DFT results

| Compound | Case | Functional | Remark | Smallest pseudocubic lattice constant [angstrom] | Intermediate pseudocubic lattice parameter [angstrom] | Longest pseudocubic lattice constant [angstrom] |
|---|---|---|---|---|---|---|
| ZrO₂ with the monoclinic P21/c structure and dual cation substitution by Y (9.38%) and V (9.38%) | zero external stress, random alloy modelled by one Zr₂₆Y₃V₃O₆₄ SQS | DFT-r2SCAN | not checked against measurements | 5.150 | 5.182 | 5.394 |
| monoclinic Hf₀.₅Zr₀.₅O₂, space group P21/c, doped with samarium (12.5% of cation sites) and containing 3.12% compensating oxygen vacancies | zero external stress, random alloy modelled by one Hf₁₄Zr₁₄Sm₄O₆₂ SQS | r2SCAN+rVV10 | not checked against measurements | 5.171 | 5.238 | 5.319 |
| tetragonal Hf₀.₅Zr₀.₅O₂:Y,Ta (P42/nmc, 3.12% Y and 3.12% Ta relative to all cations) | zero external stress, random alloy modelled by one Hf₁₅Zr₁₅YTaO₆₄ SQS | DFT-HSE06 | not checked against measurements | 5.071 | 5.074 | 5.205 |
| monoclinic ZrO₂, space group P21/c, doped with indium (6.25% of cation sites) and containing 1.56% compensating oxygen vacancies | epitaxially strained to the (001) plane of the polar phase at +2% biaxial strain, in its own lowest-energy orientation, single Zr₃₀In₂O₆₃ SQS | DFT (LDA) | not checked against measurements | 5.114 | 5.125 | 5.316 |
| tetragonal polymorph of ZrO₂ (P42/nmc) | lattice-matched to the polar phase's (101) plane under -3% biaxial strain, in its own preferred orientation by energy | DFT-PBEsol | not checked against measurements | 4.899 | 5.106 | 5.203 |
| monoclinic ZrO₂, space group P21/c, doped with yttrium (6.25% of cation sites) and containing 1.56% compensating oxygen vacancies | epitaxially strained to the (001) plane of the polar phase at -1% biaxial strain, in its own lowest-energy orientation, single Zr₃₀Y₂O₆₃ SQS | DFT (LDA) | not checked against measurements | 4.981 | 5.168 | 5.309 |
| Ti-doped tetragonal HfO₂ (P42/nmc) with 9.38% of the cation sites substituted | zero external stress, random alloy modelled by one Hf₂₉Ti₃O₆₄ SQS | r2SCAN+rVV10 | not checked against measurements; the tetragonal cell is distorted, and is tetragonal only on average | 5.029 | 5.046 | 5.202 |
| antipolar orthorhombic (Pbca) Hf0.5Zr0.5O2 with Ca on 3.12% of the cation sites and compensating vacancies on 1.56% of the O sites | stress-free, one quasi-random Zr16Hf15CaO63 cell | DFT-PBEsol | not checked against measurements | 5.011 | 5.081 | 5.239 |
| tetragonal (P42/nmc) ZrO₂:La with La at a cation-site fraction of 6.25% and compensating V_O at an O-site fraction of 1.56% | zero external stress, random alloy modelled by one Zr₃₀La₂O₆₃ SQS | DFT-r2SCAN | not checked against measurements | 5.132 | 5.132 | 5.249 |
| tetragonal HfO₂:Si,Ce (P42/nmc, 6.25% Si and 6.25% Ce relative to all cations) | zero external stress, random alloy modelled by one Hf₂₈Si₂Ce₂O₆₄ SQS | DFT-PBEsol | not checked against measurements; the tetragonal cell is distorted, and is tetragonal only on average | 5.047 | 5.059 | 5.246 |
| HfO₂ with the monoclinic P21/c structure and dual cation substitution by Al (3.12%) and V (3.12%) | zero external stress, random alloy modelled by one Hf₃₀AlVO₆₄ SQS | r2SCAN+rVV10 | not checked against measurements | 5.080 | 5.133 | 5.284 |
| antipolar orthorhombic Pbca Hf₀.₅Zr₀.₅O₂ with a lanthanum cation fraction of 6.25% and a compensating oxygen-vacancy concentration of 1.56% of O sites | epitaxially strained to the (111) plane of the polar phase at -3% biaxial strain, in its own lowest-energy orientation, single Hf₁₅Zr₁₅La₂O₆₃ SQS | DFT-PBEsol | not checked against measurements | 4.981 | 5.043 | 5.207 |
| tetragonal (P42/nmc) ZrO2 with Sm on 6.25% of the cation sites and compensating vacancies on 1.56% of the O sites | stress-free, one quasi-random Zr30Sm2O63 cell | DFT (LDA) | not checked against measurements | 5.053 | 5.067 | 5.101 |
| tetragonal (P42/nmc) ZrO2 with In on 3.12% of the cation sites and Ta on 3.12% of the cation sites | stress-free, one quasi-random Zr30InTaO64 cell | r2SCAN+rVV10 | not checked against measurements | 5.080 | 5.081 | 5.211 |
| monoclinic HfO₂ of space group P21/c doped with Nb at a 6.25% cation-site fraction and N at a 3.12% anion-site fraction | zero external stress, random alloy modelled by one Hf₃₀Nb₂O₆₂N₂ SQS | DFT (LDA) | not checked against measurements | 5.043 | 5.130 | 5.220 |
| tetragonal polymorph of Hf₀.₅Zr₀.₅O₂ (P42/nmc) | epitaxially strained to the (101) plane of the polar phase at +1% biaxial strain, in its own lowest-energy orientation, single Hf₁₆Zr₁₆O₆₄ SQS | r2SCAN+rVV10 | not checked against measurements | 5.066 | 5.090 | 5.202 |